Calculated properties

1. Gd3Au3Bi4 [I-43d]: HSE calculated largest energy gap near the Fermi level 0.586 eV, calculated energy separation between the highest filled and lowest empty states 0.586 eV, largest on-site spin moment 7.088 Bohr magnetons